| Crystal | Space group | System | Theory | Remark | Result |
|---|---|---|---|---|---|
| BIn₂Sb₃ | I4̄m2, tetragonal | (1 0 0) surface plane, 6.4 Å film | r2SCAN | - | electronic DOS in a window of about ±0.2 eV centered on the Fermi energy 0.188 states/eV per atom |
| InN₂Sc | C2/c, monoclinic | neutral Li interstitial (Liᵢ), 32-atom cell | HSE06 | - | calculated largest Eg near the Fermi energy 2.643 eV; calculated E_LUMO − E_HOMO 0.000 eV |
| LiMgInO3 | Imm2 | N substituting for O (site 3 of 3), 1 in 15 | HSE06 | - | calculated largest Eg near the Fermi energy 2.483 eV; calculated E_LUMO − E_HOMO 2.483 eV; net spin magnetization integrated over the cell 1 μB; largest atomic spin magnetic moment 0.564 μB |
| AuPd₈ | I4/mmm, tetragonal | (1 0 0) surface plane, 4.1 Å film | WC | - | calculated band-gap energy 0.0 eV |
| CaF₁₂Sb₂ | C2, monoclinic | ultrathin sheet, 1 layer | r2SCAN+D4 | - | calculated Eg^dir 6.072 eV |
| Ge₂MoSi₄Ta₂ | C2, monoclinic | - | MACE-MPA-0 (machine-learned potential) | - | lowest zone-center optical phonon frequency (negative if imaginary) 119.5 cm-1 |
| MgS₄Zn₃ | I4̄2m, tetragonal | Sb on the S site (Sb_S), 1 in 16 | HSEsol | - | calculated E_LUMO − E_HOMO 0.000 eV |
| LaO₄Ta | Cmc2₁, orthorhombic | Te on the Ta site (Te_Ta), 12.5% Te | r2SCANh | - | calculated largest Eg near the Fermi energy 2.112 eV; calculated E_LUMO − E_HOMO 1.355 eV; net spin magnetization integrated over the cell 1 μB; largest atomic spin magnetic moment 0.153 μB |
| AgCu₂S₄Ti | I4̄2m, tetragonal | Se on the S site (Se_S), 1 in 16 | optPBE-vdW | doubtful: it includes the strain energy of another functional's geometry | substitution energy 0.5 eV |
| CoGaZr₂ | P2₁/m, monoclinic | (1 1 0) surface plane, 9.1 Å film | PBEsol | - | surface energy 2.2 J/m2 |
| AuBi₂Te | R3̄m, rhombohedral | neutral Au-on-Bi antisite (Au_Bi), 28-atom cell | N12 | - | electronic DOS in a window of about ±0.4 eV centered on the Fermi energy 0.525 states/eV per atom |
| ZrTe | - | Br substituting for Te in a sheet, 1 in 18 | r2SCAN | doubtful | substitution energy 0.5 eV |
| CsHNaP | P3m1, trigonal | Ge on the P site (Ge_P), 11.1% Ge | AM05 | - | calculated largest Eg near the Fermi energy 0.518 eV; calculated E_LUMO − E_HOMO 0.000 eV |
| Pd14SnSb | P4/mmm | - | SOGGA11 | - | electronic DOS in a window of about ±0.4 eV centered on the Fermi energy 1.085 states/eV per atom |
| As₂CsRu₂ | I4/mmm, tetragonal | neutral O interstitial (Oᵢ), 25-atom cell | PBEsol | - | electronic DOS in a window of about ±0.4 eV centered on the Fermi energy 0.700 states/eV per atom |
| CoTa₂ | I4/mcm, tetragonal | (1 0 0) surface plane, 12.1 Å film | SG4 | doubtful: it includes the strain energy of another functional's geometry | surface energy 3.3 J/m2 |